Calculations on Sc6Ru2Al (Immm) with r2SCAN yield a volume of 20.7 Å³/atom.
With r²SCAN+D4, we obtain for ClH₃Si (Cmc2₁) a volume of 16.1 Å³/atom.